{"formula": "ScCoSb", "sg": "F-43m", "xc": "r2SCAN meta-GGA", "volume [Å³/atom]": 18.9}